DFT results

PBE predicts that hexagonal CoTmAs in P6_3/mmc, no. 194 has a ΔEf of -0.84 eV/atom. PBEsol gives orthorhombic SnAg2Si in Pmn2_1, no. 31 a ΔEf of 0.16 eV/atom. r2SCAN+rVV10 gives monoclinic Mo2S3Se in Cm, no. 8 (remark: doubtful: it includes the strain energy of another functional's geometry) a ΔEf of -0.97 eV/atom. r2SCAN predicts that Al2PN in R3m (remark: doubtful: it includes the strain energy of another functional's geometry) has a ΔEf of -0.79 eV/atom. LDA predicts that monoclinic Ni2CoMn in C2/m, no. 12 has a ΔEf of 0.04 eV/atom. PET-MAD-S 1.6 (machine-learned potential) gives WMoN2 in C2/c (remark: doubtful: the cells may differ in a second way, such as a distortion that only some of them made, so their differences needn't come from the stated change) a ΔEf of -0.41 eV/atom. PBEsol predicts that rhombohedral Cr3Li2SO8 in R-3m, no. 166 has a ΔEf of -1.78 eV/atom. rev-vdW-DF2 gives orthorhombic Al2B4N5Sb in Amm2, no. 38 a ΔEf of -0.44 eV/atom.